Computed values

Crystal & System & Method & Remark & Result \\
\hline
NH adsorbed on Ru(0001) & 1.02 nm² cell & rev-vdW-DF2 & - & mean formation energy per adsorbate (13.8 per nm², against NH3(g) and H2(g)) -0.11 eV; mean formation energy per adsorbate (15.7 per nm², against NH3(g) and H2(g)) 0.09 eV \\
an adlayer of atomic Sc on Sc/Si-terminated ScSi(010) (axes c < a < b) & 1.16 nm² cell & r2SCAN+rVV10//rev-vdW-DF2 & not checked against measurements; at best metastable in rev-vdW-DF2; the program warned about an electronic state & mean formation energy per adsorbate (12.0 per nm², against Sc(s)) 0.23 eV \\
NH$_{2}$ adlayer on the Si-terminated CoSi$_{2}$ (111) facet & 1.12 nm² cell & RPBE//rev-vdW-DF2 & not checked against measurements & mean formation energy per adsorbate (0.9 per nm², against NH3(g) and H2(g)) -0.41 eV; mean formation energy per adsorbate (3.6 per nm², against NH3(g) and H2(g)) -0.28 eV; mean formation energy per adsorbate (5.4 per nm², against NH3(g) and H2(g)) -0.23 eV; mean formation energy per adsorbate (8.1 per nm², against NH3(g) and H2(g)) -0.20 eV \\
an adlayer of CH3C on Si-terminated hexagonal MoSi2(10-11) & 1.07 nm² cell & optB88-vdW//rev-vdW-DF2 & not checked against measurements & mean formation energy per adsorbate (0.9 per nm², against CH4(g) and H2(g)) 1.65 eV; mean formation energy per adsorbate (2.8 per nm², against CH4(g) and H2(g)) 1.64 eV; mean formation energy per adsorbate (3.7 per nm², against CH4(g) and H2(g)) 1.70 eV; mean formation energy per adsorbate (5.6 per nm², against CH4(g) and H2(g)) 1.77 eV; mean formation energy per adsorbate (6.6 per nm², against CH4(g) and H2(g)) 1.83 eV \\
BH adsorbed on Rh(211) & 1.07 nm² cell & optB88-vdW//rev-vdW-DF2 & the surface itself rearranges & mean formation energy per adsorbate (23.4 per nm², against BH3(g) and H2(g)) -1.37 eV \\
CN(ads) on CoAl(110), mixed Al–Co termination & 0.91 nm² cell & optB88-vdW//rev-vdW-DF2 & not checked against measurements & mean formation energy per adsorbate (1.1 per nm², against CH4(g), NH3(g) and H2(g)) 1.58 eV; mean formation energy per adsorbate (2.2 per nm², against CH4(g), NH3(g) and H2(g)) 1.56 eV; mean formation energy per adsorbate (3.3 per nm², against CH4(g), NH3(g) and H2(g)) 1.56 eV; mean formation energy per adsorbate (4.4 per nm², against CH4(g), NH3(g) and H2(g)) 1.52 eV; mean formation energy per adsorbate (5.5 per nm², against CH4(g), NH3(g) and H2(g)) 1.69 eV; mean formation energy per adsorbate (6.6 per nm², against CH4(g), NH3(g) and H2(g)) 1.85 eV \\
SiF adlayer on the Si-terminated TaSi$_{2}$ (10$\bar{1}$2) facet & 1.53 nm² cell & optB88-vdW//rev-vdW-DF2 & not checked against measurements; the surface itself rearranges & mean formation energy per adsorbate (11.8 per nm², against HF(g), SiH4(g) and H2(g)) -1.23 eV; mean formation energy per adsorbate (13.1 per nm², against HF(g), SiH4(g) and H2(g)) -1.11 eV \\
Si-terminated PtSi(011) surface with adsorbed F atoms (lattice axes b < a < c) & 1.58 nm² cell & r2SCAN+rVV10//rev-vdW-DF2 & not checked against measurements & mean formation energy per adsorbate (0.6 per nm², against F2(g)) -4.85 eV; mean formation energy per adsorbate (2.5 per nm², against F2(g)) -4.86 eV; mean formation energy per adsorbate (5.1 per nm², against F2(g)) -4.87 eV \\
overlayer of Cl atoms on ε-TaN(10$\bar{1}$1) (N termination) & 1.12 nm² cell & rev-vdW-DF2 & not checked against measurements; the surface itself rearranges; lies above a mixture of thinner and denser layers in rev-vdW-DF2 & mean formation energy per adsorbate (11.6 per nm², against Cl2(g)) -1.92 eV \\
Ni-terminated (100) surface of δ-phase Ni$_{2}$Si with adsorbed C atoms (lattice axes b < a < c) & 1.05 nm² cell & rev-vdW-DF2 & not checked against measurements & mean formation energy per adsorbate (1.0 per nm², against CH4(g) and H2(g)) 2.48 eV \\
SiH overlayer on NiSi(010) (mixed Ni/Si termination, b < a < c) & 1.16 nm² cell & rev-vdW-DF2 & not checked against measurements; a forced packing, past saturation & mean formation energy per adsorbate (14.7 per nm², against SiH4(g) and H2(g)) -0.22 eV \\
adsorbed layer of I atoms on Al/Sc-terminated Al$_{3}$Sc(111) & 1.16 nm² cell & optB88-vdW//rev-vdW-DF2 & not checked against measurements & mean formation energy per adsorbate (0.9 per nm², against I2(g)) -1.96 eV; mean formation energy per adsorbate (1.7 per nm², against I2(g)) -1.96 eV; mean formation energy per adsorbate (2.6 per nm², against I2(g)) -1.94 eV; mean formation energy per adsorbate (3.4 per nm², against I2(g)) -1.92 eV; mean formation energy per adsorbate (4.3 per nm², against I2(g)) -1.86 eV; mean formation energy per adsorbate (5.2 per nm², against I2(g)) -1.81 eV \\
C$_{2}$H$_{5}$ adsorbed on Pt(111) & 1.29 nm² cell & optB88-vdW//rev-vdW-DF2 & - & mean formation energy per adsorbate (0.8 per nm², against CH4(g) and H2(g)) 0.65 eV; mean formation energy per adsorbate (3.1 per nm², against CH4(g) and H2(g)) 0.67 eV; mean formation energy per adsorbate (3.9 per nm², against CH4(g) and H2(g)) 0.69 eV; mean formation energy per adsorbate (4.7 per nm², against CH4(g) and H2(g)) 0.71 eV; mean formation energy per adsorbate (5.4 per nm², against CH4(g) and H2(g)) 0.75 eV; mean formation energy per adsorbate (6.2 per nm², against CH4(g) and H2(g)) 0.89 eV \\
Cp/Al-terminated Al$_{3}$Ta(110) & 1.86 nm² cell & RPBE//rev-vdW-DF2 & not checked against measurements & mean formation energy per adsorbate (3.8 per nm², against CH4(g) and H2(g)) 6.84 eV; mean formation energy per adsorbate (4.3 per nm², against CH4(g) and H2(g)) 7.00 eV; mean formation energy per adsorbate (4.8 per nm², against CH4(g) and H2(g)) 7.38 eV; mean formation energy per adsorbate (5.4 per nm², against CH4(g) and H2(g)) 7.70 eV \\
N(CH$_{3}$)$_{2}$* on Al-terminated θ-CuAl$_{2}$(001) & 1.46 nm² cell & RPBE//rev-vdW-DF2 & not checked against measurements; the surface itself rearranges; may be far too high, as forms that rebuild the surface were set aside & mean formation energy per adsorbate (6.8 per nm², against CH4(g), NH3(g) and H2(g)) 3.14 eV \\
CH$_{3}$C(ads) on IrAl(110), mixed Al–Ir termination & 1.02 nm² cell & r2SCAN+rVV10//rev-vdW-DF2 & not checked against measurements; at best metastable in rev-vdW-DF2; a forced packing, past saturation; lies above a mixture of thinner and denser layers in rev-vdW-DF2 & mean formation energy per adsorbate (10.8 per nm², against CH4(g) and H2(g)) 3.05 eV \\
CH-covered Si-terminated tetragonal WSi$_{2}$(112) & 1.24 nm² cell & RPBE//rev-vdW-DF2 & not checked against measurements & mean formation energy per adsorbate (0.8 per nm², against CH4(g) and H2(g)) 1.14 eV; mean formation energy per adsorbate (3.2 per nm², against CH4(g) and H2(g)) 1.23 eV; mean formation energy per adsorbate (9.6 per nm², against CH4(g) and H2(g)) 1.70 eV \\
adsorbed layer of H atoms on Co/Si-terminated CoSi(100) & 1.17 nm² cell & rev-vdW-DF2 & not checked against measurements & mean formation energy per adsorbate (20.5 per nm², against H2(g)) -0.13 eV \\
an adlayer of CN on Ru/Si-terminated CsCl-type RuSi(110) & 0.97 nm² cell & optB88-vdW//rev-vdW-DF2 & not checked against measurements; the surface itself rearranges & mean formation energy per adsorbate (8.2 per nm², against CH4(g), NH3(g) and H2(g)) 2.62 eV \\
adlayer of Me-amd on Al/Ni-terminated NiAl(110) & 1.64 nm² cell, Me-amd: N,N'-dimethylacetamidinate & rev-vdW-DF2 & not checked against measurements; the surface itself rearranges; at best metastable in rev-vdW-DF2; a forced packing, past saturation & mean formation energy per adsorbate (4.9 per nm², against CH4(g), NH3(g) and H2(g)) 4.87 eV \\
N adatom overlayer on Si-terminated TiSi$_{2}$(111) (C54 phase) & 1.36 nm² cell & rev-vdW-DF2 & not checked against measurements; the surface itself rearranges & mean formation energy per adsorbate (17.6 per nm², against N2(g)) -1.21 eV; mean formation energy per adsorbate (20.6 per nm², against N2(g)) -1.22 eV \\
an adlayer of CH3C on Si-terminated IrSi(011) (axes b < a < c) & 1.57 nm² cell & optB88-vdW//rev-vdW-DF2 & not checked against measurements; the surface itself rearranges; at best metastable in rev-vdW-DF2 & mean formation energy per adsorbate (10.2 per nm², against CH4(g) and H2(g)) 2.82 eV \\
an adlayer of CHC on Si-terminated NiSi2(111) & 1.15 nm² cell & rev-vdW-DF2 & not checked against measurements; the surface itself rearranges; at best metastable in rev-vdW-DF2; may be far too high, as forms that rebuild the surface were set aside & mean formation energy per adsorbate (13.9 per nm², against CH4(g) and H2(g)) 3.97 eV \\
an adlayer of OH on Ir(211) & 1.09 nm² cell & optB88-vdW//rev-vdW-DF2 & at best metastable in rev-vdW-DF2 & mean formation energy per adsorbate (11.0 per nm², against H2O(g) and H2(g)) -0.32 eV \\
NH$_{2}$ adsorbed on Mo(111) & 1.2 nm² cell & optB88-vdW//rev-vdW-DF2 & - & mean formation energy per adsorbate (0.8 per nm², against NH3(g) and H2(g)) -1.25 eV; mean formation energy per adsorbate (3.3 per nm², against NH3(g) and H2(g)) -1.24 eV; mean formation energy per adsorbate (5.8 per nm², against NH3(g) and H2(g)) -1.22 eV; mean formation energy per adsorbate (7.5 per nm², against NH3(g) and H2(g)) -1.17 eV; mean formation energy per adsorbate (9.2 per nm², against NH3(g) and H2(g)) -1.07 eV; mean formation energy per adsorbate (11.6 per nm², against NH3(g) and H2(g)) -0.87 eV \\
an adlayer of C2H5 on Co(0001) & 0.85 nm² cell & RPBE//rev-vdW-DF2 & not checked against measurements; a forced packing, past saturation & mean formation energy per adsorbate (10.6 per nm², against CH4(g) and H2(g)) 3.48 eV \\
adsorbed layer of I atoms on Al-terminated Al$_{3}$Ti(110) & 1.4 nm² cell & rev-vdW-DF2 & not checked against measurements & mean formation energy per adsorbate (5.7 per nm², against I2(g)) -1.51 eV; mean formation energy per adsorbate (6.4 per nm², against I2(g)) -1.45 eV \\
CH adlayer on the Si-terminated Mo$_{5}$Si$_{3}$ (110) facet & 1.01 nm² cell & RPBE//rev-vdW-DF2 & not checked against measurements; the surface itself rearranges & mean formation energy per adsorbate (13.9 per nm², against CH4(g) and H2(g)) 2.21 eV; mean formation energy per adsorbate (14.9 per nm², against CH4(g) and H2(g)) 2.28 eV \\
W(110) surface with a cyclopentadienyl adlayer & 1.78 nm² cell & rev-vdW-DF2 & not checked against measurements & mean formation energy per adsorbate (3.9 per nm², against CH4(g) and H2(g)) 4.06 eV \\
CH$_{3}$O(ads) on TiN(100), mixed N–Ti termination & 1.07 nm² cell & r2SCAN+rVV10//rev-vdW-DF2 & not checked against measurements; the surface itself rearranges; a forced packing, past saturation & mean formation energy per adsorbate (12.1 per nm², against CH4(g), H2O(g) and H2(g)) 0.66 eV \\
an adlayer of Cp on Si-terminated ZrSi2(021) (axes c < a < b) & 1.53 nm² cell & rev-vdW-DF2 & not checked against measurements; at best metastable in rev-vdW-DF2; a forced packing, past saturation & mean formation energy per adsorbate (6.6 per nm², against CH4(g) and H2(g)) 6.49 eV \\
adsorbed layer of F atoms on Si-terminated NbSi$_{2}$(10$\bar{1}$2) & 1.53 nm² cell & rev-vdW-DF2 & not checked against measurements; the surface itself rearranges; may be far too high, as forms that rebuild the surface were set aside & mean formation energy per adsorbate (16.3 per nm², against F2(g)) -3.87 eV; mean formation energy per adsorbate (17.6 per nm², against F2(g)) -3.86 eV; mean formation energy per adsorbate (19.6 per nm², against F2(g)) -3.78 eV \\